Computed values

formula & symmetry & theory & result \\
\hline
In4SiGe3O14 & P1 & HSE06 hybrid DFT & formation energy -1.85 eV/atom \\
CsKMg$_2$Sb$_2$ & #99 & vdW-DF2 & volume 37.3 Å³/atom \\